Sr2CoScPO3 (P4/nmm): calculated and measured properties

Curie-Weiss temperature. In the lab it is 6.8 K (polycrystal, Curie-Weiss fit). Calculations give 163 K with r2SCAN.